{"formula": "LaPdHg", "sg": "P-62m, no. 189", "case": "(10-10) facet, 13.4 Å film", "xc": "PET-OMAD-S (machine-learned potential)", "surface energy [J/m2]": 1.0}
{"formula": "Cd3S2Se", "sg": "Fdd2, no. 43", "case": "Te dopant on a Se site (TeSe), 1 in 4", "xc": "DFT (r2SCAN)", "substitution energy [eV]": 0.5}
{"formula": "FeCo2Al3", "sg": "P4/mmm", "case": "(110) surface, 8.0 Å film", "xc": "DFT-PBEsol", "mean distance to the nearest neighbour [Å]": 2.411, "distance between the film's outermost nuclei [Å]": 6.393, "shortest distance between two atoms [Å]": 2.389}
{"formula": "Cs2PbBr4", "sg": "C2/m", "case": "(100) surface, 6.2 Å film", "xc": "TASK", "computed band gap [eV]": 4.7}
{"formula": "YbPdBi", "sg": "F-43m, no. 216", "case": "(110) facet, 4.7 Å film", "xc": "v2-sregTM", "density of states within about 0.2 eV of the Fermi level [states/eV per atom]": 0.922}
{"formula": "IrPtSi", "sg": "P4/nmm, no. 129", "xc": "rSCAN", "density of states within about 0.4 eV of the Fermi level [states/eV per atom]": 0.442}
{"formula": "K3OBr", "sg": "P4/mbm, no. 127", "case": "neutral Br monovacancy (VBr), 30-atom cell, from the pure elements", "xc": "DFT (r2SCAN)", "formation energy [eV]": 4.5}
{"formula": "Au5Ag4Zn", "sg": "P4/mmm, no. 123", "case": "(101) facet, 11.4 Å film", "xc": "DFT (r2SCAN)", "mean distance to the nearest neighbour [Å]": 2.767, "distance between the film's outermost nuclei [Å]": 10.96, "shortest distance between two atoms [Å]": 2.579}
{"formula": "Pd15CuIn4", "sg": "P4/mmm, no. 123", "case": "neutral Pd monovacancy (VPd) (site 5 of 6), 40-atom cell", "xc": "DFT (r2SCAN)", "density of states within about 0.4 eV of the Fermi level [states/eV per atom]": 0.718}
{"formula": "PdPS", "sg": "P213, no. 198", "case": "(001) facet, 14.5 Å film", "xc": "hybrid DFT (HSE06)", "computed band gap [eV]": 0.0, "measured": "bulk PdPS (Pbcn): band gap = 1.4 eV (single crystal, 300 to 450 K, thermal gap, twice the activation energy, resistivity vs temperature)"}
{"formula": "Ca2CoPt3Si4", "sg": "P-4m2, no. 115", "xc": "DFT (r2SCAN)", "density of states within about 0.4 eV of the Fermi level [states/eV per atom]": 0.410, "spin polarisation near the Fermi level [%]": 2.36, "largest spin moment on one atom [μB]": 0.998}
{"formula": "La2Au4GaSi3", "sg": "P-4m2, no. 115", "case": "neutral Au monovacancy (VAu) (site 3 of 3), 30-atom cell, from the pure elements", "xc": "DFT-PBEsol", "formation energy [eV]": 1.8}
{"formula": "karelianite (V2O3)", "case": "Sb dopant on a vanadium site (Sb_V), 1 in 16", "xc": "GAM", "remark": "doubtful: it includes the strain energy of another functional's geometry", "substitution energy [eV]": 3.3}
{"formula": "Cs2IrFCl5", "sg": "I4mm, no. 107", "xc": "hybrid DFT (HSE06)", "net magnetic moment [μB/atom]": 0.1}
{"formula": "Zr2S3Te", "sg": "C2/m, no. 12", "case": "Sb dopant on a S site (SbS) (site 2 of 3), 1 in 18", "xc": "r2SCAN+D3(BJ)", "lattice constant a [Å]": 14.23, "lattice constant b [Å]": 3.724, "lattice constant c [Å]": 13.00, "mean distance from the doped site to its 3 nearest neighbours [Å]": 2.877, "change in volume per atom [%]": 0.441}
{"formula": "Ti2Ni", "sg": "I4/mcm", "case": "neutral N interstitial, 24-atom cell, Ni-rich", "xc": "mBEEF", "remark": "doubtful: it includes the strain energy of another functional's geometry", "formation energy [eV]": -2.3}
{"formula": "HfRuNiSi2", "sg": "I-4m2, no. 119", "xc": "DFT-PBEsol", "elastic constant C33 [GPa]": 349.6, "elastic constant C44 [GPa]": 93.11, "Poisson's ratio (Hill average)": 0.297, "longitudinal speed of sound in a polycrystal [km/s]": 5.960, "transverse speed of sound in a polycrystal [km/s]": 3.203, "elastic Debye temperature [K]": 440.5}
{"formula": "In4As3Sb", "sg": "P1, no. 1", "case": "Sn dopant on a Sb site (SnSb), 1 in 4", "xc": "hybrid DFT (HSE06)", "remark": "doubtful: it includes the strain energy of another functional's geometry", "substitution energy [eV]": 1.2}
{"formula": "Rb2TeSe2", "sg": "Cmc21", "xc": "PET-OMat-S (machine-learned potential)", "formation energy [eV/atom]": -0.8}
{"formula": "ScRh3C", "sg": "Pm-3m, no. 221", "case": "Mg dopant on a Sc site (MgSc), 1 in 8", "xc": "hybrid DFT (HSE06)", "remark": "doubtful: the moment doesn't fit the electron count, so bands are partly filled on this k-mesh", "computed gap between filled and empty levels [eV]": 0.000, "net spin moment of the cell [μB]": 1.25, "largest spin moment on one atom [μB]": 0.070}
{"formula": "MgS2", "sg": "Pa-3, no. 205", "case": "(001) facet, 15.2 Å film", "xc": "DFT (r2SCAN)", "surface energy [J/m2]": 0.5}
{"formula": "Sr2CaNAs", "sg": "Imma", "xc": "hybrid DFT (HSE06)", "computed widest gap near the Fermi level [eV]": 1.096, "computed gap between filled and empty levels [eV]": 1.096}
{"formula": "Co3Zn", "sg": "R-3m", "case": "(11-20) surface, 7.5 Å film", "xc": "hybrid DFT (HSE06)", "net magnetic moment [μB/atom]": 1.4}
{"formula": "PdCu5Zn6", "sg": "C2/m, no. 12", "case": "Au dopant on a Zn site (AuZn) (next to 6 Cu, 2 Pd and 4 Zn), 1 in 18", "xc": "hybrid DFT (HSE06)", "density of states within about 0.4 eV of the Fermi level [states/eV per atom]": 0.215}
{"formula": "Ba4Cd2AsP3", "sg": "Cm, no. 8", "xc": "PBEsol+D3(BJ)", "remark": "doubtful: it includes the strain energy of another functional's geometry", "formation energy [eV/atom]": -0.9}
{"formula": "YSiTe3", "sg": "P-31m, no. 162", "case": "isolated sheet, 2 layers", "xc": "rVV10", "mean electron effective mass [m_e]": 0.35}
{"formula": "Y2Pd6B", "sg": "R-3m, no. 166", "xc": "r2SCAN+SOC", "density of states within about 0.2 eV of the Fermi level [states/eV per atom]": 0.391}
{"formula": "Pd2Sn", "sg": "Pnma, no. 62", "case": "Pb dopant on a Sn site (PbSn), 1 in 8", "xc": "hybrid DFT (HSE06)", "substitution energy [eV]": 0.9}
{"formula": "Mg5Rh6Bi", "sg": "Cmmm, no. 65", "case": "(010) facet, 19.8 Å film", "xc": "DFT (r2SCAN)", "work function [eV]": 4.3}
{"formula": "Mg2CdSe3", "sg": "C2/m, no. 12", "xc": "DFT (r2SCAN)", "remark": "doubtful: a label or description may not fit the structure that was computed", "energy of mixing from CdSe and MgSe in the P3121 structure [meV/atom]": 21.05}
{"formula": "Mg3ZnO4", "sg": "Cm, no. 8", "case": "(010) facet, 4.9 Å film", "xc": "hybrid DFT (HSE06)", "ionization energy [eV]": 6.4}
{"formula": "Mg3Pd", "sg": "P63cm, no. 185", "case": "neutral Pd antisite on the Mg site (PdMg) (site 4 of 4), 24-atom cell, Pd-rich", "xc": "MS-PBEl", "remark": "doubtful: it includes the strain energy of another functional's geometry", "formation energy [eV]": -1.2}